Within r2SCAN+rVV10, cesium rubidium silver antimonide (Cs2Rb3AgSb2) in R-3m (element: Rb) is found to have a vdW-corrected r2SCAN ω_min over optical modes at Γ and cell-doubling modes of 15 1/cm.